## a-InGaZnO₄ model prepared by cooling at 270 K/ps, O atom (neighbours Ga at 1.86 Å (which has 5 O), In at 2.16 Å (6 O), In at 2.22 Å (5 O); 2.62 Å from the defect) at interstitial H (charge -1; as H on metal; nearest metals Zn at 1.6 Å, In at 2.1 Å, Ga at 2.3 Å, Ga at 2.9 Å and Ga at 3.0 Å)
HSE06 ΔSCF on r2SCAN geometries results
remark: not checked against measurements; a learned potential made the glass; usually not the lowest form at this charge; without the cell's charged background, about 0.2 eV higher per unit of positive charge
core-electron binding energy shift ΔCEBE of O 1s from the O mean in the defect-free film: -0.19 eV